| Compound | Case | Theory | Remark | Initial-state In 1s binding-energy shift (relative to its element's mean in the defect-free film) [eV] | Initial-state In 1s binding-energy shift (relative to the same atom without the defect) [eV] |
|---|---|---|---|---|---|
| amorphous InGaZnO4 of low density (5.53 g/cm³) | In atom (bonded to 5 O; 3.25 Å from the defect) at an O vacancy (charge 0; the missing O was bonded to 2 In and 1 Ga; nearest metals In at 1.5 Å, In at 2.0 Å, Ga at 2.9 Å, Ga at 3.2 Å and In at 3.2 Å) | r2SCAN | not checked against measurements; a learned potential made the glass; with the core hole its sign may differ | 0.12 | 0.07 |